r2SCAN+D3(BJ) run on NbTe5 (Cmcm) finished: volume per atom = 31.6 Å³ per atom
r²SCAN run on GaAl2B2As5 (R3m, rhombohedral), (11-20) surface plane, film thickness 7.5 Å finished: mean nearest-neighbour (NN) spacing = 2.229 Å, distance between the top and bottom atomic planes of the slab = 6.699 Å, minimum interatomic distance = 2.014 Å
r²SCAN run on MnNiCu2 (I-4m2, tetragonal), neutral Cu-on-Ni antisite defect (Cu_Ni), 32-atom host supercell finished: N(E) within ~0.4 eV of E_F = 0.380 states/eV per atom, DOS spin polarization near E_F = -13.92 %, total spin moment per cell = 34.58 Bohr magnetons, largest single-site spin moment (m_max) = 3.820 Bohr magnetons
HSE06 run on ScTiSnN (P6_3mc, hexagonal), neutral Ti-on-Sn antisite defect (Ti_Sn), 32-atom supercell, referenced to the pure elements (remark: doubtful: it includes the strain energy of another functional's geometry) finished: energy of formation = 1.03 eV